Simulation summary

Formula & Space group & Theory & Effective hole mass parallel to a [m_0] & m*_h,∥c [m_0] & b-axis hole mass m_h,b [m_0] \\
\hline
CuGeSe3Y & Cmcm & DFT-r2SCAN & 0.38 & 1.2 & 41 \\